{"formula": "monoclinic Ag5PdSe5", "sg": "C2/m", "xc": "DFT (r2SCAN)", "absorption cross section per unit volume of a small sphere in water from 400 to 700 nm [μm²/μm³]": 28, "absorption cross section per unit volume of a small sphere in water from 700 to 1350 nm [μm²/μm³]": 9.3}
{"formula": "AuSb4Te7", "sg": "P-3m1", "xc": "r2SCAN+rVV10", "absorption cross section per unit volume of a small sphere in water from 400 to 700 nm [μm²/μm³]": 7.1, "absorption cross section per unit volume of a small sphere in water from 700 to 1350 nm [μm²/μm³]": 2.1}
{"formula": "orthorhombic ScMo5", "sg": "Cmmm", "xc": "DFT (r2SCAN)", "absorption cross section per unit volume of a small sphere in water from 400 to 700 nm [μm²/μm³]": 9.3, "absorption cross section per unit volume of a small sphere in water from 700 to 1350 nm [μm²/μm³]": 3.2}
{"formula": "monoclinic Sr2Ni2As2N", "sg": "C2/m", "xc": "DFT (r2SCAN)", "absorption cross section per unit volume of a small sphere in water from 400 to 700 nm [μm²/μm³]": 28, "absorption cross section per unit volume of a small sphere in water from 700 to 1350 nm [μm²/μm³]": 8.0}
{"formula": "hexagonal Ti2NiZn3", "sg": "P6/mmm", "xc": "DFT (r2SCAN)", "absorption cross section per unit volume of a small sphere in water from 400 to 700 nm [μm²/μm³]": 16, "absorption cross section per unit volume of a small sphere in water from 700 to 1350 nm [μm²/μm³]": 4.4}
{"formula": "tetragonal ScIn2", "sg": "I4_1/amd", "xc": "DFT (r2SCAN)", "absorption cross section per unit volume of a small sphere in water from 400 to 700 nm [μm²/μm³]": 15, "absorption cross section per unit volume of a small sphere in water from 700 to 1350 nm [μm²/μm³]": 4.4}
{"formula": "hexagonal Zr4InSbN2", "sg": "P-6m2", "xc": "DFT (r2SCAN)", "absorption cross section per unit volume of a small sphere in water from 400 to 700 nm [μm²/μm³]": 15, "absorption cross section per unit volume of a small sphere in water from 700 to 1350 nm [μm²/μm³]": 5.2}
{"formula": "rhombohedral Sc2Pd3Au3", "sg": "R32", "xc": "DFT (r2SCAN)", "absorption cross section per unit volume of a small sphere in water from 400 to 700 nm [μm²/μm³]": 13, "absorption cross section per unit volume of a small sphere in water from 700 to 1350 nm [μm²/μm³]": 5.8}
{"formula": "tetragonal Sc5RuAl4", "sg": "P4/mmm", "xc": "DFT (r2SCAN)", "absorption cross section per unit volume of a small sphere in water from 400 to 700 nm [μm²/μm³]": 13, "absorption cross section per unit volume of a small sphere in water from 700 to 1350 nm [μm²/μm³]": 3.3}
{"formula": "tetragonal Nb5AlP2", "sg": "I4/mcm", "xc": "DFT (r2SCAN)", "absorption cross section per unit volume of a small sphere in water from 400 to 700 nm [μm²/μm³]": 13, "absorption cross section per unit volume of a small sphere in water from 700 to 1350 nm [μm²/μm³]": 4.9}
{"formula": "PtCu5Au4", "sg": "P4/mmm", "xc": "DFT (r2SCAN)", "absorption cross section per unit volume of a small sphere in water from 400 to 700 nm [μm²/μm³]": 25, "absorption cross section per unit volume of a small sphere in water from 700 to 1350 nm [μm²/μm³]": 3.2}
{"formula": "tetragonal ScFePt6", "sg": "P4/mmm", "xc": "DFT (r2SCAN)", "absorption cross section per unit volume of a small sphere in water from 400 to 700 nm [μm²/μm³]": 9.6, "absorption cross section per unit volume of a small sphere in water from 700 to 1350 nm [μm²/μm³]": 3.2}
{"formula": "orthorhombic Ca6MgZn5", "sg": "Cmmm", "xc": "DFT (r2SCAN)", "absorption cross section per unit volume of a small sphere in water from 400 to 700 nm [μm²/μm³]": 32, "absorption cross section per unit volume of a small sphere in water from 700 to 1350 nm [μm²/μm³]": 8.8}
{"formula": "hexagonal Y2RhSi3", "sg": "P6/mmm", "xc": "DFT (r2SCAN)", "absorption cross section per unit volume of a small sphere in water from 400 to 700 nm [μm²/μm³]": 15, "absorption cross section per unit volume of a small sphere in water from 700 to 1350 nm [μm²/μm³]": 6.4}
{"formula": "rhombohedral Zr3Cu2Al7", "sg": "R-3m", "xc": "DFT (r2SCAN)", "absorption cross section per unit volume of a small sphere in water from 400 to 700 nm [μm²/μm³]": 12, "absorption cross section per unit volume of a small sphere in water from 700 to 1350 nm [μm²/μm³]": 3.9}
{"formula": "orthorhombic CaNi2Ge", "sg": "Pmmn", "xc": "DFT (r2SCAN)", "absorption cross section per unit volume of a small sphere in water from 400 to 700 nm [μm²/μm³]": 23, "absorption cross section per unit volume of a small sphere in water from 700 to 1350 nm [μm²/μm³]": 4.6}